DFT results

Calculations on an In atom (with a share of the trapped electrons; neighbours O at 2.13, 2.24, 2.25, 2.26 and 2.31 Å; nearest metal In at 2.89 Å; 2.47 Å from the defect) at an O vacancy holding one H (charge -1; as H on metal; the missing O was bonded to 4 In; nearest metals In at 2.1 Å, In at 2.1 Å, In at 2.5 Å, In at 2.6 Å and In at 2.8 Å) in amorphous In-Ga-Zn oxide (In:Ga:Zn = 3:1:1) with r²SCAN (remark: such values missed their lab check, which had only other elements; a learned potential made the glass; it may ionize in a larger cell; metals trap two of the electrons, and in HSE06 such forms are almost never as stable as charge +1) yield a ¹¹⁵In quadrupolar coupling constant C_Q of 177 MHz and an EFG asymmetry parameter η of 0.29.

Calculations on an In atom (bonded to 5 O; 2.54 Å from the defect) at an O vacancy (charge +2; the missing O was bonded to 1 In and 2 Ga; nearest metals Ga at 1.7 Å, Ga at 2.0 Å, In at 2.5 Å, Ga at 3.0 Å and Ga at 3.0 Å) in amorphous In-Ga oxide (In:Ga = 1:2) with r²SCAN (remark: such values missed their lab check, which had only other elements; a learned potential made the glass) yield a ¹¹⁵In quadrupolar coupling constant C_Q of 241 MHz and an EFG asymmetry parameter η of 0.25.

With LAK on r2SCAN geometries, we obtain for an In atom (with a share of the trapped electrons; neighbours O at 2.09, 2.14, 2.15 and 2.23 Å; nearest metal Zn at 2.81 Å; 1.99 Å from the defect) at an O vacancy with one H 2.1 Å away (charge -1; as H on metal; the missing O was bonded to 2 In and 2 Zn; the metals nearest to the vacant site are Zn at 1.7 Å, In at 2.0 Å, Zn at 2.3 Å, In at 2.6 Å and Zn at 2.6 Å) in amorphous oxide of In and Zn in the atomic ratio 1:3 (remark: such values missed their lab check, which had only other elements; a learned potential made the glass; it may ionize in a larger cell; metals trap two of the electrons, and in HSE06 such forms are almost never as stable as charge +1) a ¹¹⁵In quadrupolar coupling constant C_Q of 177 MHz and an EFG asymmetry parameter η of 0.29.

Calculations on an In atom (bonded to 5 O; 3.44 Å from the defect) at interstitial H (charge +1; as a hydroxyl; nearest metals In at 2.5 Å, In at 2.7 Å, In at 2.9 Å, In at 3.2 Å and In at 3.3 Å) in amorphous In-Ga oxide (In:Ga = 3:1) with LAK on r2SCAN geometries (remark: such values missed their lab check, which had only other elements; a learned potential made the glass) yield a ¹¹⁵In quadrupolar coupling constant C_Q of 196 MHz.

Calculations on an In atom (neighbours O at 2.08, 2.08, 2.12, 2.18 and 2.18 Å; nearest metal In at 3.24 Å; 2.55 Å from the defect) at interstitial H (charge +1; as a hydroxyl; nearest metals In at 2.5 Å, In at 2.6 Å, In at 2.7 Å, In at 2.8 Å and In at 3.0 Å) in amorphous In2O3 with HSE06 on r2SCAN geometries (remark: such values missed their lab check, which had only other elements; a learned potential made the glass) yield a ¹¹⁵In quadrupolar coupling constant C_Q of -211 MHz and an EFG asymmetry parameter η of 0.80.

With LAK on r2SCAN geometries, we obtain for an In atom (with a share of the trapped electrons; neighbours O at 2.09, 2.11, 2.14 and 2.45 Å; nearest metal In at 2.81 Å; 3.11 Å from the defect) at interstitial H (charge -1; as a hydroxyl; nearest metals Ga at 2.4 Å, In at 2.6 Å, Ga at 2.8 Å, In at 3.0 Å and In at 3.1 Å) in amorphous oxide of In and Ga in the atomic ratio 2:1 (remark: such values missed their lab check, which had only other elements; a learned potential made the glass; metals trap two of the electrons, and in HSE06 such forms are almost never as stable as charge +1) a ¹¹⁵In quadrupolar coupling constant C_Q of -195 MHz and an EFG asymmetry parameter η of 0.87.

Calculations on an In atom (bonded to 5 O; 3.18 Å from the defect) at an O vacancy holding one H (charge -1; as H on metal; the missing O was bonded to 4 In; nearest metals In at 1.7 Å, In at 1.9 Å, In at 2.6 Å, In at 2.6 Å and In at 4.0 Å) in amorphous In-Ga-Zn-O (In:Ga:Zn = 10:1:1) with LAK on r2SCAN geometries (remark: such values missed their lab check, which had only other elements; a learned potential made the glass; it may ionize in a larger cell; metals trap two of the electrons, and in HSE06 such forms are almost never as stable as charge +1) yield a ¹¹⁵In quadrupolar coupling constant C_Q of -152 MHz.

Calculations on an In atom (bonded to 5 O; 2.91 Å from the defect) at interstitial H (charge -1; as a hydroxyl; nearest metals Ga at 2.3 Å, Zn at 2.5 Å, Zn at 2.8 Å, Ga at 2.9 Å and In at 2.9 Å) in amorphous In-Ga-Zn-O (In:Ga:Zn = 2:3:1) with r²SCAN (remark: such values missed their lab check, which had only other elements; a learned potential made the glass; it may ionize in a larger cell; metals trap two of the electrons, and in HSE06 such forms are almost never as stable as charge +1) yield a ¹¹⁵In quadrupolar coupling constant C_Q of 129 MHz and an EFG asymmetry parameter η of 0.18.

Calculations on an In atom (bonded to 6 O; 2.80 Å from the defect) at interstitial H (charge +1; as a hydroxyl; nearest metals Ga at 2.3 Å, Zn at 2.3 Å, Ga at 2.4 Å, Ga at 2.5 Å and In at 2.8 Å) in amorphous In-Ga-Zn oxide (In:Ga:Zn = 1:4:1) with r²SCAN (remark: such values missed their lab check, which had only other elements; a learned potential made the glass; the sign means little, as η is near 1) yield a ¹¹⁵In quadrupolar coupling constant C_Q of 192 MHz and an EFG asymmetry parameter η of 0.99.

With r²SCAN, we obtain for an In atom (bonded to 5 O and 1 H; to 6 O without the defect; 2.18 Å from the defect) at interstitial H (charge -1; as H on metal; nearest metals Zn at 1.7 Å, In at 1.9 Å, In at 2.2 Å, In at 2.8 Å and In at 3.2 Å) in amorphous In-Ga-Zn-O (In:Ga:Zn = 3:1:2) (remark: such values missed their lab check, which had only other elements; a learned potential made the glass; usually not the lowest form at this charge) a ¹¹⁵In quadrupolar coupling constant C_Q of 294 MHz and an EFG asymmetry parameter η of 0.22.

Calculations on an In atom (bonded to 5 O; 3.90 Å from the defect) at an O vacancy holding two H (charge +2; as one H on metal and a hydroxyl; the missing O was bonded to 2 In and 2 Zn; nearest metals In at 1.9 Å, Zn at 2.1 Å, Zn at 2.2 Å, In at 2.6 Å and Zn at 3.7 Å) in amorphous In-Ga-Zn-O (In:Ga:Zn = 5:1:3) with LAK on r2SCAN geometries (remark: such values missed their lab check, which had only other elements; a learned potential made the glass) yield a ¹¹⁵In quadrupolar coupling constant C_Q of 284 MHz.

Calculations on an In atom (bonded to 6 O; 3.01 Å from the defect) at an O vacancy with one H 3.1 Å away (charge -1; as H on metal; the missing O was bonded to 3 In; the metals nearest to the vacant site are In at 1.5 Å, In at 2.1 Å, In at 2.4 Å, Zn at 2.4 Å and In at 3.6 Å) in amorphous oxide of In and Zn in the atomic ratio 2:1 with LAK on r2SCAN geometries (remark: such values missed their lab check, which had only other elements; a learned potential made the glass; it may ionize in a larger cell; metals trap two of the electrons, and in HSE06 such forms are almost never as stable as charge +1; includes a lasting rearrangement of the glass) yield a ¹¹⁵In quadrupolar coupling constant C_Q of 129 MHz.